- CaYB2O6 (No. 148): OFR2 cell volume per atom 12 Å³ per atom
- ReAu3Cu (No. 15), under biaxial strain of -3% in the (100) plane: HSE (remark: doubtful: the cells may differ in a second way, such as a distortion that only some of them made, so their differences needn't come from the stated change) cell volume per atom 16 Å³ per atom